Task: estimate the r²SCAN result for the (001) surface of KLiCu2Br4 (space group I222) (12.5 Å film).
Answer: surface energy γ 0.1 J/m2

Task: estimate the PET-MAD-S 1.6 (machine-learned potential) result for the (101) surface of Mg5Y (space group P4/mmm) (10.0 Å film).
Answer: surface energy γ 0.9 J/m2

Task: estimate the LDA result for the (101) surface of Sc4Co (space group I4/m) (5.9 Å film) (remark: doubtful: it includes the strain energy of another functional's geometry).
Answer: surface energy γ 1.3 J/m2

Q: What does PET-OMat-S (machine-learned potential) give for a (100)-oriented CaCuGa2Pt surface (space group No. 129) (film thickness 8.5 Å)?
A: The surface energy γ is 0.9 J/m2.

Task: estimate the HSE06 result for a (110)-oriented Co5ScZr4 surface (space group No. 123) (film thickness 8.9 Å) (remark: doubtful: it includes the strain energy of another functional's geometry).
Answer: surface energy γ 2.1 J/m2

Q: What does HISS give for the (10-10) surface of Au7In6Sb2 (space group P-3m1) (7.9 Å film) (remark: doubtful: it includes the strain energy of another functional's geometry)?
A: The surface energy γ is 0.5 J/m2.

Q: What does HSEsol give for a (100)-oriented As2CuYb surface (space group No. 129) (film thickness 9.7 Å) (remark: doubtful: it includes the strain energy of another functional's geometry)?
A: The surface energy γ is 1.1 J/m2.

Task: estimate the HSEsol result for a (111)-oriented AsNi2 surface (space group No. 225) (film thickness 6.2 Å) (remark: doubtful: it includes the strain energy of another functional's geometry).
Answer: surface energy γ 0.6 J/m2

Q: What does GGA-PBEsol give for a (100)-oriented Ag4Zn5 surface (space group No. 139) (film thickness 16.5 Å)?
A: The surface energy γ is 1.2 J/m2.

Task: estimate the PET-OMAD-S (machine-learned potential) result for the (110) surface of TiAuAl (space group F-43m) (6.4 Å film).
Answer: surface energy γ 1.9 J/m2

Task: estimate the HSE06 result for a (010)-oriented AsIn4Sb3 surface (space group No. 12) (film thickness 6.2 Å) (remark: doubtful: it includes the strain energy of another functional's geometry).
Answer: surface energy γ 0.5 J/m2

Q: What does r²SCAN give for a (100)-oriented NbSn2 surface (space group No. 139) (film thickness 3.6 Å)?
A: The surface energy γ is 1.3 J/m2.

Q: What does HSE06 give for a (100)-oriented Ca2P3Pd2Pt2 surface (space group No. 119) (film thickness 6.1 Å) (remark: doubtful: it includes the strain energy of another functional's geometry)?
A: The surface energy γ is 1.3 J/m2.

Q: What does HSE06 give for a (010)-oriented HfN3VZr surface (space group No. 44) (film thickness 4.4 Å) (remark: doubtful: it includes the strain energy of another functional's geometry)?
A: The surface energy γ is 1.5 J/m2.

Q: What does r2SCAN+D3(BJ)+SOC give for the (001) surface of IrRh8 (space group I4/mmm) (7.6 Å film) (remark: doubtful: it includes the strain energy of another functional's geometry)?
A: The surface energy γ is 3.3 J/m2.

Task: estimate the PET-OMat-S (machine-learned potential) result for a (110)-oriented Al2InTi3 surface (space group No. 123) (film thickness 4.0 Å).
Answer: surface energy γ 1.4 J/m2

Q: What does PET-OMat-S (machine-learned potential) give for a (100)-oriented PdZn3 surface (space group No. 139) (film thickness 7.4 Å)?
A: The surface energy γ is 1.1 J/m2.

Task: estimate the r2SCAN+SOC result for a (110)-oriented Al3CuPd4 surface (space group No. 123) (film thickness 10.7 Å) (remark: doubtful: it includes the strain energy of another functional's geometry).
Answer: surface energy γ 1.4 J/m2

Q: What does LDA give for a (010)-oriented LiRb2S4V surface (space group No. 70) (film thickness 13.0 Å) (remark: doubtful: it includes the strain energy of another functional's geometry)?
A: The surface energy γ is 0.3 J/m2.

Q: What does GGA-PBEsol give for the (10-10) surface of Cu11Al (space group P-62m) (7.6 Å film)?
A: The surface energy γ is 1.9 J/m2.

Q: What does r2SCAN+SOC give for a (100)-oriented Ge2Pd7Sn surface (space group No. 139) (film thickness 6.0 Å) (remark: doubtful: it includes the strain energy of another functional's geometry)?
A: The surface energy γ is 1.3 J/m2.

Task: estimate the r²SCAN result for a (110)-oriented C2N2Nb3Zr surface (space group No. 123) (film thickness 11.1 Å).
Answer: surface energy γ 1.4 J/m2

Task: estimate the r²SCAN result for a (11-20)-oriented AsP2Ta3 surface (space group No. 187) (film thickness 8.3 Å).
Answer: surface energy γ 2.5 J/m2

Task: estimate the HSE06 result for a (100)-oriented N5Ta4 surface (space group No. 87) (film thickness 3.4 Å) (remark: doubtful: it includes the strain energy of another functional's geometry).
Answer: surface energy γ 2.1 J/m2

Task: estimate the r2SCAN+rVV10 result for a (11-20)-oriented Cl6Mn2Pb surface (space group No. 162) (film thickness 9.7 Å) (remark: doubtful: it includes the strain energy of another functional's geometry).
Answer: surface energy γ 0.4 J/m2

Task: estimate the PET-OMat-S (machine-learned potential) result for a (11-20)-oriented AlNV2 surface (space group No. 194) (film thickness 7.1 Å).
Answer: surface energy γ 2.3 J/m2

Q: What does HSE06 give for a (10-10)-oriented Ni2RhSc3Sn3 surface (space group No. 189) (film thickness 18.8 Å) (remark: doubtful: it includes the strain energy of another functional's geometry)?
A: The surface energy γ is 1.6 J/m2.

Q: What does HSE06 give for the (110) surface of AgCu2Al (space group P4mm) (6.5 Å film) (remark: doubtful: it includes the strain energy of another functional's geometry)?
A: The surface energy γ is 1.1 J/m2.

Q: What does MACE-MPA-0 (machine-learned potential) give for a (11-20)-oriented IrSr2Zn surface (space group No. 160) (film thickness 10.8 Å)?
A: The surface energy γ is 0.6 J/m2.

Task: estimate the HSEsol result for the (10-10) surface of TaCo3 (space group P63/mmc) (8.8 Å film) (remark: doubtful: it includes the strain energy of another functional's geometry).
Answer: surface energy γ 1.2 J/m2

Task: estimate the r²SCAN result for a (001)-oriented Ru2W surface (space group No. 141) (film thickness 5.9 Å).
Answer: surface energy γ 3.5 J/m2

Task: estimate the MACE-MPA-0 (machine-learned potential) result for a (100)-oriented CuSb2Y surface (space group No. 129) (film thickness 4.3 Å).
Answer: surface energy γ 0.6 J/m2